First-principles data

## ordered ZnS0.8Te0.2 [I-4m2], (001)-plane biaxial strain: +1.5%, cell clamped out of plane
PET-OMAD-S (machine-learned potential) results
E(ε) − E(0): 4.337 meV/atom
half-trace of the in-plane stress tensor (compression negative): 2.142 GPa

## Na2CaNI [P4/mmm], -3% uniaxial strain along [100]
GGA-PBEsol results
remark: doubtful: it includes the strain energy of another functional's geometry
E(ε) − E(0): -0.568 meV/atom

## Sc3AlO6 [Cm], uniaxially strained by +1.6% along [010], zero transverse strain
GGA-PBE results
E(ε) − E(0): 2.441 meV/atom
tension-positive uniaxial stress: 4.562 GPa

## Nb3ZrO8 [I-42m], (110) in-plane biaxial strain of -1.5%
GGA-PBEsol results
E(ε) − E(0): 11.18 meV/atom
half-trace of the in-plane stress tensor (compression negative): -0.623 GPa

## HfZrSSe3 [P3m1], +1.5% biaxial strain in the (0001) plane
optB88-vdW results
E(ε) − E(0): 4.918 meV/atom
half-trace of the in-plane stress tensor (compression negative): 2.071 GPa

## Cd5S4Te [R3m], +1.5% uniaxial strain along [0001]
GGA-PBEsol results
E(ε) − E(0): 1.070 meV/atom
tension-positive uniaxial stress: 0.970 GPa

## cubic BN, (001)-plane biaxial strain: +2%, cell clamped out of plane
CHGNet 0.3.0 (machine-learned potential) results
E(ε) − E(0): 11.48 meV/atom
half-trace of the in-plane stress tensor (compression negative): 14.91 GPa

## Na6PBi [R-3m], +3.6% biaxial strain in the (0001) plane, other dimensions held
SevenNet-0 (machine-learned potential) results
E(ε) − E(0): 9.817 meV/atom
half-trace of the in-plane stress tensor (compression negative): 1.598 GPa

## HfSSe [P3m1], (0001) in-plane biaxial strain of +1%
LDA results
E(ε) − E(0): 2.277 meV/atom
half-trace of the in-plane stress tensor (compression negative): 1.649 GPa

## BiInBr6, sheet, both in-plane lattice constants changed by +4.8%
GGA-PBEsol results
E(ε) − E(0): 13.14 meV/atom
mean in-plane stress (σxx + σyy)/2 (negative in compression): 0.844 N/m

## ordered WS1.5Se0.5, sheet, uniaxially strained by +1% along a shortest lattice vector
GGA-PBEsol results
E(ε) − E(0): 1.197 meV/atom
uniaxial stress (tension positive): 1.367 N/m

## HfZr2SiO8 [C2/m], uniaxial [100] strain of -3%
PET-OMat-S+D3(BJ) (machine-learned potential) results
E(ε) − E(0): 4.490 meV/atom
tension-positive uniaxial stress: -4.072 GPa

## Cu2CoMnO4 [I-4m2], (001)-plane biaxial strain: +1%, cell clamped out of plane
MACE-MPA-0 (machine-learned potential) results
remark: doubtful: it relaxed to a cell whose proportions differ from the given one's by over 8%
E(ε) − E(0): 2.803 meV/atom
half-trace of the in-plane stress tensor (compression negative): 4.169 GPa

## Li2AgAl3O6 [C2/m], (001) in-plane biaxial strain of -1.6%
GGA-PBE results
E(ε) − E(0): 3.740 meV/atom
half-trace of the in-plane stress tensor (compression negative): -3.891 GPa

## 8H-SiC, (0001) in-plane biaxial strain of -1%
GGA-PBEsol results
E(ε) − E(0): 3.989 meV/atom
half-trace of the in-plane stress tensor (compression negative): -6.205 GPa

## ordered Al0.75In0.25P [P-43m], (001) in-plane biaxial strain of +0.5%
GFN1-xTB (tight binding) results
E(ε) − E(0): 0.317 meV/atom
half-trace of the in-plane stress tensor (compression negative): 0.445 GPa

## CdI2-type SnSe2, (0001)-plane biaxial strain: +2%, cell clamped out of plane
PBEsol+D3(BJ) results
E(ε) − E(0): 8.317 meV/atom
half-trace of the in-plane stress tensor (compression negative): 2.704 GPa

## HfSn3O8 [C222], (001) in-plane biaxial strain of -2.25%
GGA-PBEsol results
E(ε) − E(0): 7.981 meV/atom
half-trace of the in-plane stress tensor (compression negative): -3.978 GPa

## TaWC2 [R-3m], shear strain of +2.25% between the [11-20] and [0001] directions
PET-MAD-S 1.6 (machine-learned potential) results
E(ε) − E(0): 3.651 meV/atom
shearing stress (τ): 4.891 GPa

## In2GaAlO6 [P-6m2], +1% biaxial strain in the (0001) plane
r²SCAN results
E(ε) − E(0): 2.143 meV/atom
half-trace of the in-plane stress tensor (compression negative): 3.105 GPa

## B2 CsCl, (110) in-plane biaxial strain of +1.5%
LDA results
E(ε) − E(0): 1.701 meV/atom
half-trace of the in-plane stress tensor (compression negative): 0.648 GPa

## half-Heusler YPtBi, (111) in-plane biaxial strain of -1.5%
GGA-PBEsol results
E(ε) − E(0): 6.143 meV/atom
half-trace of the in-plane stress tensor (compression negative): -2.730 GPa

## HgTe [P3221], +1% biaxial strain in the (0001) plane, other dimensions held
GGA-PBE results
E(ε) − E(0): 0.359 meV/atom
half-trace of the in-plane stress tensor (compression negative): 0.158 GPa

## MoSe2, sheet, both in-plane lattice constants changed by +1%
Stillinger-Weber (force field) results
E(ε) − E(0): 2.612 meV/atom
mean in-plane stress (σxx + σyy)/2 (negative in compression): 1.294 N/m